According to r2SCAN meta-GGA, rhombohedral sodium yttrium sulfide (R-3m) has a theoretical density of 3.23 g cm⁻³, an E_compound − E_competing phases of -163 meV per atom and a crystal binding energy relative to isolated atoms of 4.92 eV per atom.

According to HSE06 hybrid DFT, monoclinic B8 Ca1 Cd1 O14 (Pm) has a theoretical smallest valence-to-conduction band separation at the same k-point of 5.66 eV.

According to r2SCAN+rVV10, monoclinic Li1 Sb1 Se2 (C2/c) has a mean atomic volume of 23.5 Å³/atom.

At the r2SCAN meta-GGA level, orthorhombic K2 Se2 Te1 (Immm) shows a formation energy per atom of -0.95 eV per atom.

According to r2SCAN meta-GGA, trigonal thallium palladium selenide Tl2Pd5Se6 (P-3m1) has a theoretical electronic band gap of 0.00 eV.

At the Boltzmann equation in PET-MAD, on a structure that the potential relaxed and DFT didn't level, orthorhombic lithium calcium antimonide LiCaSb (Pnma) (temperature: 300) shows a mean phonon thermal conductivity κph at 300 K from the Peierls-Boltzmann equation with a learned interatomic potential of 3.15 W/m-K, a κph at 300 K along the most thermally conductive direction, from the BTE using a machine learning potential (MLP) of 3.64 W/m-K, a κL along the lowest-κ direction at 300 K (MLIP, BTE) of 2.36 W/m-K, a ratio of maximum to minimum directional lattice thermal conductivity at 300 K from the Boltzmann transport equation with a machine learning interatomic potential of 1.54, an average isotopically pure lattice thermal conductivity at 300 K (BTE, machine-learning potential) of 3.20 W/m-K and an avg. phonon linewidth/frequency (300 K, BTE, ML potential) of 1.7 %.

According to DFT (PBEsol), tetragonal lanthanum palladium copper silicide LaPdCuSi2 (I-4m2) has an electron-phonon resistivity at 300 K of 13.5 μΩ cm.

At the r2SCAN meta-GGA level, YAgSn2 (I4/mcm) shows a formation energy per atom of -0.45 eV per atom.

At the PBEsol, quasi-harmonic to first order level, CaPd3P (Aea2) shows a PBEsol mean coefficient of linear thermal expansion (CLTE) between 300 and 1000 K of 12.5 ppm/°C, an average linear thermal expansion coefficient at 300 K (PBEsol) of 11.9 ppm/°C, an average Grüneisen parameter at 300 K (PBEsol) of 1.80 and a PBEsol thermal pressure coefficient at 300 K of 4.02 MPa/K.

At the r2SCAN+rVV10 level, tetragonal cesium silver chloride Cs4AgCl3 (P4/mmm) shows a magnetic moment of 0.00 μB/atom.

According to r2SCAN meta-GGA, orthorhombic H1 I2 In1 (Immm) has a formation energy per atom of -0.33 eV per atom.

At the r2SCAN meta-GGA level, tetragonal SrGa2Sn2 intermetallic (I4/mmm) shows a mean atomic volume of 26.7 Å³/atom.

According to r2SCAN+rVV10, orthorhombic vanadyl hydroxide (Pmc2_1) has a theoretical smallest valence-to-conduction band separation at the same k-point of 1.44 eV.

At the r2SCAN+rVV10 level, orthorhombic calcium tin nitride Ca3SnN (Pnma) shows a spin polarization of the current (negative for minority spin) of 0.0 %, an rms electron velocity at the Fermi level of 9.85 10⁵ m/s, a minimum plasma energy ħω_p over all directions of 0.30 eV, a bulk resistivity times mean free path, ρ0λ of 61.3 10⁻¹⁶ Ω m², a resistivity–mean free path product along the most favorable axis of 20.9 10⁻¹⁶ Ω m² and a highest plasma frequency ωp in any direction of 5.24 eV.

According to DFT (PBEsol), orthorhombic Li2MgCd2Ga intermetallic (Pmma) has a mean atomic volume of 17.8 Å³/atom.

At the optB86b-vdW level, GaGeCl3 (R-3) shows a theoretical density of 2.98 g cm⁻³.

At the rev-vdW-DF2 level, monoclinic C1 N1 Nb1 O3 (Pc) shows a mean atomic volume of 15.0 Å³/atom.

According to r2SCAN meta-GGA, tetragonal Mg3NiPt2Sn3 intermetallic (I-4m2) has a theoretical density of 8.07 g cm⁻³, an E_compound − E_competing phases of 11 meV per atom, a crystal binding energy relative to isolated atoms of 4.00 eV per atom and a N(EF) of 0.44 per eV per atom.

According to r2SCAN meta-GGA, cubic RhPtZn2 intermetallic (Fm-3m) has a hyperbolic bandwidth of 0.00 eV, a chroma √(a*² + b*²) of 8, a lightness L* of 79, a CIELAB red–green component of -2, a b* of 8 and a lowest plasma energy Ep over electric-field directions of 6.03 eV.

At the rev-vdW-DF2 level, C54 titanium disilicide (Fddd) shows a magnetic moment of 0.00 μB/atom.

According to r2SCAN+rVV10, pyrite-type CdSe2 has a theoretical density of 6.14 g cm⁻³, an E_compound − E_competing phases of 18 meV per atom and a crystal binding energy relative to isolated atoms of 2.71 eV per atom.

According to r2SCAN meta-GGA, Ti3O5 (C2/m) has a spin polarization of the current (negative for minority spin) of 1 %, a minimum plasma energy ħω_p over all directions of 1.00 eV, a maximum plasma frequency over all directions of 3.71 eV, a bulk resistivity times mean free path, ρ0λ of 23.1 10⁻¹⁶ Ω m², a resistivity–mean free path product along the most favorable axis of 12.4 10⁻¹⁶ Ω m² and a ρλ along the worst axis of 85.6 10⁻¹⁶ Ω m².

At the r2SCAN meta-GGA level, monoclinic strontium calcium tin sulfide Sr3Ca2SnS6 (C2/m) shows a magnetic moment of 0.00 μB/atom.

According to r2SCAN+rVV10, orthorhombic rubidium copper sulfide RbCu4S3 (Cmcm) has a spin polarization of the current (negative for minority spin) of 0.0 %, an rms electron velocity at the Fermi level of 3.49 10⁵ m/s, a minimum plasma energy ħω_p over all directions of 0.58 eV, a bulk resistivity times mean free path, ρ0λ of 38.5 10⁻¹⁶ Ω m², a resistivity–mean free path product along the most favorable axis of 14.6 10⁻¹⁶ Ω m² and a ρλ along the worst axis of 406.3 10⁻¹⁶ Ω m².